| Formula | Symmetry | Case | Functional | Result |
|---|---|---|---|---|
| Ba2LaNa3O6 | P4/mmm | - | DFT (PBEsol) | volume 17.8 Å³/atom |
| Ga5AlP6 | P3m1 | - | PW91 | theoretical Eg (direct) 1.551 eV |
| Ta2V3MoC6 | P3m1 | on the lattice of Ta2Nb3MoC6 | DFT (r2SCAN) | DOS near EF (about ±0.4 eV) 0.524 states/eV per atom |
| AuNbCGe | R3m | - | PET-MAD-S 1.6 (machine-learned potential) | stiffness matrix element C44 7.56 GPa; Poisson's ratio from the Hill-averaged bulk and shear moduli 0.427; longitudinal sound velocity vl (polycrystalline) 4.130 km s⁻¹; speed of sound (shear waves, polycrystal) 1.476 km s⁻¹; θD^el 191.1 K |